HSE predicts that GeO<sub>2</sub> (space group C2/m) has a unit cell dimension a of 13.63 angstrom, a unit cell dimension b of 2.861 angstrom, a c of 4.506 angstrom, a density of 5.940 g/cm^3, a mean nearest-neighbour (NN) spacing of 1.881 angstrom and a cell angle beta (conventional cell) of 92.58 deg. In the lab, GeO2 (phase not stated) shows a density of 4.228 g/cm³ (given as specific gravity).

r²SCAN gives a substitutional Na impurity at the Sr site (Na<sub>Sr</sub>) in RaSrBr<sub>4</sub> (space group R-3m) (1 in 4) a unit cell dimension a of 5.456 angstrom, a c of 26.12 angstrom, an avg. dopant–NN distance (8 neighbors) of 3.298 angstrom and a relative change in volume per atom of -0.140 %.

r²SCAN gives ScAsTe (space group Pnma) a unit cell dimension a of 7.246 angstrom, a unit cell dimension b of 3.927 angstrom, a c of 9.490 angstrom, a density of 6.088 g/cm^3, a mean nearest-neighbour (NN) spacing of 2.810 angstrom and a shortest interatomic distance of 2.571 angstrom.

GGA-PBEsol predicts that a substitutional Zr impurity at the Fe site (Zr<sub>Fe</sub>) in α-FeSi<sub>2</sub> (1 in 8) has a unit cell dimension a of 2.745 angstrom, a c of 5.187 angstrom, an avg. dopant–NN distance (8 neighbors) of 2.583 angstrom and a relative change in volume per atom of 6.900 %.

r²SCAN predicts that Pd<sub>3</sub>AgCu<sub>2</sub> (space group P-3m1) has a unit cell dimension a of 2.751 angstrom and a c of 13.03 angstrom.

HSE gives a substitutional S impurity at the O site (S<sub>O</sub>) (site 2 of 3) in α-BaZrP<sub>2</sub>O<sub>8</sub> (1 in 32) a unit cell dimension a of 8.769 angstrom, a unit cell dimension b of 5.328 angstrom, a c of 7.972 angstrom, a mean separation between the doped site and its nearest neighbour (NN) of 2.001 angstrom and a relative change in volume per atom of 2.095 %.

GGA-PBEsol predicts that Y3PBi2 (space group P-3m1) has a unit cell dimension a of 4.203 angstrom, a c of 10.67 angstrom, a density of 7.280 g/cm^3, a mean nearest-neighbour (NN) spacing of 2.964 angstrom and a shortest interatomic distance of 2.851 angstrom.

r²SCAN+D3(BJ) predicts that sudovikovite (PtSe<sub>2</sub>) has a unit cell dimension a of 3.733 angstrom and a c of 5.202 angstrom. Measurements on PtSe2 (P-3m1) find a = 3.728, c = 5.081 Å (Cd(OH)2 type, 293 K, X-ray powder diffraction).